Computed values

According to hybrid DFT (HSE06), a (11-20) slab of Mg2LaAu4Zn in R-3m (6.8 Å thick layer) has a calculated band gap of 0.0 eV.
At the hybrid DFT (HSE06) level, the (110) surface of Mo4Rh5Zn in P4/mmm (3.9 Å film) shows a calculated band gap of 0.0 eV.
According to DFT-PBEsol, IrSbP in P2_1/c has a calculated band gap of 0.9 eV.
At the HSEsol level, NiWP2 in P6_3/mmc shows a calculated band gap of 0.0 eV.
At the hybrid DFT (HSE06) level, a (010) slab of CsSnF3 in Pnma (4.5 Å thick layer) shows a calculated band gap of 5.3 eV.
At the mBEEF level, a (11-20) slab of RbHgBiBr6 in P312 (11.0 Å thick layer) shows a calculated band gap of 3.1 eV.
At the hybrid DFT (HSE06) level, the (100) surface of MgGa2GeN4 in I-42m (6.9 Å film) shows a calculated band gap of 0.7 eV.
According to DFT (r2SCAN), a (10-10) slab of Mg3Y3AgZn2 in P-62m (6.5 Å thick layer) has a calculated band gap of 0.0 eV.